Compound & Space group & Functional & Remark & Highest zone-center phonon [cm-1] \\
\hline
Li$_6$ZnO$_4$ & P4$_2$/nmc, No. 137 & GGA-PBE & without LO-TO splitting & 668 \\